## bare Al(111), ordered monolayer of the thiol C8H18S (R-SH → RS* + ½ H2, R = octyl), 3.63 molecules per nm², 1 per cell
rev-vdW-DF2 results
number of gauche bonds in the tails: 0 per cell
mean number of bonds to the surface: 2 per molecule
mean bond length from the molecule's S to the surface's Al: 2.45 Å

## amorphous Al2O3 slab bearing 7.2 OH per square nanometer of surface, loss peak (mostly the O-H stretch of hydrogen-bonded OH bonded to two Al; the lower in wavenumber of 2 such) in the infrared difference spectrum (after less before, reacting groups only, field normal to the surface, 20 cm-1 line width) of the step O-H* + HfCl4 → O-HfCl3* + HCl, slab model with a cell area of 1.1 nm²
r2SCAN+rVV10 results
remark: such values missed their lab check in r2SCAN+rVV10; one small patch, and a learned potential made the glass; other bonds also changed, which the equation doesn't show; the product may have lower forms
harmonic wavenumber: 3431 cm-1

## tetragonal (P42/nmc) ZrO2 with Tb on 12.5% of the cation sites and compensating vacancies on 3.12% of the O sites, stress-free, one quasi-random Zr28Tb4O62 cell
LDA results
remark: the same calculation in r2SCAN+rVV10 missed its lab check
mean static permittivity (at fixed strain): 33.4
lowest principal static permittivity (at fixed strain): 27.1
middle principal static permittivity (at fixed strain): 35.3
highest principal static permittivity (at fixed strain): 38.0

## hydroxylated monoclinic HfO2(-111), with 2.3 terminal OH and 2.3 bridging OH per nm², then modified (OH replaced by Br: 0.8 per nm²), recoil ejection of Hf from the surface, kick along the outward normal to the Hf atom, which has 6 Hf-O and 1 Hf-Br bonds to the surface and lies 2.12 Å below the highest atom, 1.31 nm² cell at 0 K, one trajectory after a recoil of 22.12 eV
r2SCAN molecular dynamics results
gain in potential energy (at 147.75 fs): 13.43 eV
gain in potential energy (at 203.33 fs): 15.61 eV
gain in potential energy (at 245.93 fs): 13.97 eV

## amorphous oxide of In and Ga in the atomic ratio 1:5, Ga atom (bonded to 5 O; 3.62 Å from the defect) at an O vacancy (charge +2; the missing O was bonded to 3 Ga; nearest metals Ga at 1.6 Å, Ga at 2.0 Å, Ga at 2.1 Å, In at 2.9 Å and Ga at 3.6 Å)
LAK on r2SCAN geometries results
remark: such values missed their lab check; a learned potential made the glass
quadrupole coupling C_Q of ⁷¹Ga: -18.6 MHz

## amorphous Ga-Zn oxide (Ga:Zn = 2:1), Zn atom (with a share of the trapped electrons; neighbours O at 1.99, 2.00 and 2.06 Å; nearest metal Ga at 2.56 Å; 4.32 Å from the defect) at interstitial H (charge -1; as a hydroxyl; nearest metals Ga at 2.4 Å, Ga at 2.4 Å, Ga at 2.7 Å, Zn at 2.8 Å and Ga at 3.1 Å)
LAK on r2SCAN geometries results
remark: such values missed their lab check; a learned potential made the glass; metals trap two of the electrons; includes a lasting rearrangement of the glass; the sign means little, as η is near 1
quadrupole coupling C_Q of ⁶⁷Zn: -13.4 MHz
field-gradient asymmetry η: 0.91

## fluorinated m-ZrO2(-111) (18.0 F/nm²) with adsorbed WCl5, associative (non-dissociative) adsorption at 0.75 nm⁻²
r2SCAN+rVV10 results
remark: the surface is metastable, as it has a lower form; a bond of the surface opens
net Bader charge on the adsorbate: 0.11 e
vacuum level shift on adsorption: -0.34 eV
magnitude of the adsorbate's Hirshfeld spin moment: 0.97 μB

## otherwise clean AlN(10-10), reaction SiH4(g) + NH2* → NH(SiH3)* + H2(g) (exchange with a surface group; the two bonds swap partners) at a surface Al atom, a neighbouring N bears H, 1.23 nm² cell
r2SCAN+rVV10 results
remark: other bonds change too
zero-point correction to the activation barrier (from the adsorbed state): -0.18 eV
zero-point correction to the transition-state energy (relative to the separated reactants): -0.04 eV
zero-point correction to the reaction energy (from the separated reactants to the separated products): -0.12 eV

## amorphous oxide of In and Zn in the atomic ratio 5:1, O atom (bonded to 4 In; 3.95 Å from the defect) at an O vacancy holding two H (charge +2; as one H on metal and a hydroxyl; the missing O was bonded to 3 In; nearest metals In at 1.9 Å, In at 2.2 Å, In at 2.7 Å, In at 3.1 Å and In at 3.3 Å)
HSE06 on r2SCAN geometries results
remark: such values missed their lab check; a learned potential made the glass
quadrupole coupling C_Q of ¹⁷O: 1.10 MHz

## amorphous oxide of In and Zn in the atomic ratio 1:5, O atom (neighbours Zn at 1.98 Å (which has 4 O), Zn at 2.02 Å (4 O), Zn at 2.02 Å (4 O), In at 2.13 Å (4 O); 4.78 Å from the defect) at an O vacancy holding one H (charge 0; as H on metal; the missing O was bonded to 1 In and 3 Zn; nearest metals Zn at 1.9 Å, Zn at 2.2 Å, Zn at 2.2 Å, In at 2.7 Å and Zn at 3.1 Å)
LAK on r2SCAN geometries results
remark: not checked against measurements; a learned potential made the glass; it may ionize in a larger cell; this form is never the stable one in HSE06
isotropic ¹⁷O hyperfine coupling: -39.0 MHz
principal ¹⁷O hyperfine value (smallest in size): -30.0 MHz
principal ¹⁷O hyperfine value (middle in size): -30.0 MHz
principal ¹⁷O hyperfine value (largest in size): -57.1 MHz

## GaAs (gallium arsenide), Va_{As}–Be_{Ga} pair, magnetic moment 1 μB in charge state +1 and 0 μB in charge state 0, metastable configuration in charge states +1 and 0
r2SCAN + one-dimensional multiphonon theory with HSE06 coupling results
remark: one charge is never the lowest (negative U); one vibration describes it poorly; one charge would lose its carrier to a band; from an extrapolated curve; such values missed their lab check badly, and real capture can be far faster
direct multiphonon capture cross-section at 300 K (hole capture at charge 0): 3.2e-19 cm²

## GaN (gallium nitride), Fe_{Ga}–Ca_{Ga} pair, charge 0, spin 2, about Cs symmetry, nucleus: Ga with 4 N at 1.92 to 1.96 Å, 3.25 Å from the atom with the most spin, mean of 2 alike
HSE results
remark: the isotropic part lacks core polarization
principal ⁶⁹Ga hyperfine value (smallest in size): 15.3 MHz
principal ⁶⁹Ga hyperfine value (middle in size): 15.8 MHz
principal ⁶⁹Ga hyperfine value (largest in size): 22.0 MHz